{"formula": "Ca₂V₃O₈ (calcium vanadium oxide)", "sg": "C2/m, #12", "xc": "r²SCAN+U+rVV10", "shear modulus [GPa]": 58, "Young's modulus (Y) [GPa]": 152}
{"formula": "orthorhombic CoTe₂", "sg": "Pnnm, #58", "xc": "r²SCAN", "shear modulus [GPa]": 45, "Young's modulus (Y) [GPa]": 113}
{"formula": "Y5Ru19P12", "sg": "P-62m", "xc": "r²SCAN", "shear modulus [GPa]": 95, "Young's modulus (Y) [GPa]": 249}
{"formula": "Y5Ge3", "sg": "P63/mcm", "xc": "r²SCAN", "shear modulus [GPa]": 55, "Young's modulus (Y) [GPa]": 133}
{"formula": "B32 InLi", "xc": "r²SCAN+rVV10", "shear modulus [GPa]": 20.8, "Young's modulus (Y) [GPa]": 53.5}
{"formula": "Re₂Ba₆ON₆", "sg": "R-3, #148", "xc": "r²SCAN", "shear modulus [GPa]": 27, "Young's modulus (Y) [GPa]": 71}
{"formula": "Ni₃VTe₄ (nickel vanadium telluride)", "sg": "P-43m, #215", "xc": "r²SCAN", "shear modulus [GPa]": 22, "Young's modulus (Y) [GPa]": 56}
{"formula": "Sc₂Co₂O₃Se₂", "sg": "Immm, #71", "xc": "r²SCAN", "shear modulus [GPa]": 47, "Young's modulus (Y) [GPa]": 124}
{"formula": "ZnTaO₃ (zinc tantalum oxide)", "sg": "P-1, #2", "xc": "r²SCAN", "shear modulus [GPa]": 48, "Young's modulus (Y) [GPa]": 132}
{"formula": "BiInO₃ (bismuth indium oxide)", "sg": "Pnma, #62", "xc": "r²SCAN+rVV10", "shear modulus [GPa]": 62, "Young's modulus (Y) [GPa]": 164}
{"formula": "Al₂ZnSe₂S₂", "sg": "Imma, #74", "xc": "r²SCAN", "shear modulus [GPa]": 44, "Young's modulus (Y) [GPa]": 113}
{"formula": "γ-BeLi₂SiO₄", "xc": "r²SCAN", "shear modulus [GPa]": 70, "Young's modulus (Y) [GPa]": 174}
{"formula": "IrSbTe", "sg": "P2₁3, #198", "xc": "r²SCAN+D4", "shear modulus [GPa]": 91, "Young's modulus (Y) [GPa]": 223}
{"formula": "Hf4ON", "sg": "P21/c", "xc": "r²SCAN", "shear modulus [GPa]": 117, "Young's modulus (Y) [GPa]": 291}
{"formula": "ZnCd₂Te₂Se", "sg": "Cmc2₁, #36", "xc": "r²SCAN", "shear modulus [GPa]": 17, "Young's modulus (Y) [GPa]": 46}
{"formula": "NiMn₂S₄ (nickel manganese sulfide)", "sg": "Fd-3m, #227", "xc": "r²SCAN", "shear modulus [GPa]": 40, "Young's modulus (Y) [GPa]": 102}
{"formula": "trirutile Fe₂LiF₆", "sg": "P4₂nm, #102", "xc": "r²SCAN+U", "shear modulus [GPa]": 35, "Young's modulus (Y) [GPa]": 91}
{"formula": "BeAl2SiN4", "sg": "Pc", "xc": "r²SCAN", "shear modulus [GPa]": 151, "Young's modulus (Y) [GPa]": 370}
{"formula": "SrLu₂Te₄ (strontium lutetium telluride)", "sg": "Pnma, #62", "xc": "r²SCAN", "shear modulus [GPa]": 23, "Young's modulus (Y) [GPa]": 60.1}
{"formula": "C2H6Te2", "sg": "C2/c", "xc": "r²SCAN+D4", "shear modulus [GPa]": 5, "Young's modulus (Y) [GPa]": 14}
{"formula": "Hf-V-Ga compound Hf₃V₂Ga₆", "sg": "Pmmn, #59", "xc": "r²SCAN", "shear modulus [GPa]": 85.1, "Young's modulus (Y) [GPa]": 208}
{"formula": "Th3P4-type La₃Te₄", "xc": "r²SCAN", "shear modulus [GPa]": 22, "Young's modulus (Y) [GPa]": 58}
{"formula": "Sr₂Sc₂O₅ (strontium scandium oxide)", "sg": "Ima2, #46", "xc": "r²SCAN", "shear modulus [GPa]": 58, "Young's modulus (Y) [GPa]": 150}
{"formula": "LaCrGe₃ (lanthanum chromium germanide)", "sg": "P6₃/mmc, #194", "xc": "r²SCAN", "shear modulus [GPa]": 56, "Young's modulus (Y) [GPa]": 136}
{"formula": "CaGeF₆", "sg": "R-3, #148", "xc": "r²SCAN", "shear modulus [GPa]": 18, "Young's modulus (Y) [GPa]": 36}
{"formula": "Ba3FeSbO7", "sg": "Cmcm", "xc": "r²SCAN+U", "shear modulus [GPa]": 59, "Young's modulus (Y) [GPa]": 153}
{"formula": "Ta6Co16Si7", "sg": "Fm-3m", "xc": "r²SCAN", "shear modulus [GPa]": 141, "Young's modulus (Y) [GPa]": 356}
{"formula": "La₂CCl", "sg": "R-3m, #166", "xc": "r²SCAN", "shear modulus [GPa]": 34, "Young's modulus (Y) [GPa]": 88}
{"formula": "AgCr₅S₈ (silver chromium sulfide)", "sg": "P2₁/m, #11", "xc": "r²SCAN", "shear modulus [GPa]": 25.3, "Young's modulus (Y) [GPa]": 67}
{"formula": "Ca₃LaSb₃ (calcium lanthanum antimonide)", "sg": "P2₁3, #198", "xc": "r²SCAN+rVV10", "shear modulus [GPa]": 28.1, "Young's modulus (Y) [GPa]": 70}
{"formula": "Sc₄TeS₂", "sg": "Cmcm, #63", "xc": "r²SCAN", "shear modulus [GPa]": 35, "Young's modulus (Y) [GPa]": 93}
{"formula": "AgInTe₂ (silver indium telluride)", "sg": "I-42d, #122", "xc": "r²SCAN+rVV10", "shear modulus [GPa]": 14, "Young's modulus (Y) [GPa]": 37}